Na2In2OSe3 [C2] by DFT (PBEsol) (remark: doubtful) -> static dielectric constant 10.0
Ba$_4$SSe$_3$ [Cmmm], +2.4% biaxial strain in the (100) plane, other dimensions held by r2SCAN meta-GGA -> static dielectric constant 14.3
Al$_4$SiGe$_3$P$_4$ [Cm], -1% biaxial strain in the (001) plane by DFT (PBEsol) (remark: doubtful) -> static dielectric constant 12.6
Li$_2$CsI$_3$ [P$\bar{4}$m2], at 4 GPa by r2SCAN+D4 -> static dielectric constant 4.9
Ag$_2$GaBSSe$_3$ [P1] by DFT (PBEsol) (remark: doubtful) -> static dielectric constant 11.8
Zn$_4$As$_2$IBr [I$\bar{4}$], -1.6% biaxial strain in the (100) plane by r2SCAN meta-GGA -> static dielectric constant 14.8
cubic perovskite CsYbCl3 [Pm-3m], +2.4% uniaxial strain along [110] by DFT (PBEsol) -> static dielectric constant 9.8
Ca2CdAsSb [Cmc21], on the lattice of Ca2MgAsSb by r2SCAN meta-GGA (remark: doubtful) -> static dielectric constant 16.7
K$_2$HfH$_6$ [P$\bar{6}$2m], +1% biaxial strain in the (0001) plane by DFT (PBEsol) -> static dielectric constant 7.3
TaNbCo$_2$Ge$_2$ [P$\bar{4}$m2] by DFT-LDA -> static dielectric constant 30.8
BeCd3Se4 [P-43m] by r2SCAN meta-GGA -> static dielectric constant 9.8
Ac$_2$SeSBr$_2$ [P$\bar{4}$m2], +1% biaxial strain in the (001) plane by r2SCAN+D3(BJ) -> static dielectric constant 12.2
Ag$_2$CuGaF$_6$ [C2/m] by DFT (PBEsol) (remark: doubtful) -> static dielectric constant 8.1
Ag$_2$SrGeCl$_6$ [R3] by DFT (PBEsol) -> static dielectric constant 14.6
ZnInGaSe$_3$Te [P1] by DFT (PBEsol) (remark: doubtful) -> static dielectric constant 11.9
Be$_2$HgZnSe$_4$ [Cm] by DFT (PBEsol) (remark: doubtful) -> static dielectric constant 11.8
wurtzite ZnTe [P63mc], +2.4% biaxial strain in the (10-10) plane, other dimensions held by r2SCAN meta-GGA -> static dielectric constant 10.9; vs observed: unstrained ZnTe (zincblende, F-43m): static permittivity 10.4
Be$_2$Zn$_2$S$_3$Se [Pm] by r2SCAN meta-GGA -> static dielectric constant 8.3
Ag$_2$Al$_2$S$_3$O [Pc] by DFT (PBEsol) -> static dielectric constant 9.4
cesium dichlorobromide [R$\bar{3}$m] by DFT (PBEsol) -> static dielectric constant 8.2
Zn$_4$SeS$_2$Te [I$\bar{4}$], +2% biaxial strain in the (100) plane, other dimensions held by r2SCAN meta-GGA -> static dielectric constant 10.1
NaInS$_2$ [R3m] by DFT (PBEsol) -> static dielectric constant 14.6
In2GaAlP4 [Cm], -2.4% biaxial strain in the (100) plane by r2SCAN meta-GGA -> static dielectric constant 11.2
Mg$_6$ZrO$_8$ [Fm$\bar{3}$m] by DFT (PBEsol) -> static dielectric constant 12.5